Computed values

DFT (PBEsol) gives Ca2Pd4SiGeAs2 [Amm2] a bulk modulus of 104 GPa.

PET-OMat-S (machine-learned potential) predicts that CaTiCu2Ge [I-4m2] has a bulk modulus of 81 GPa.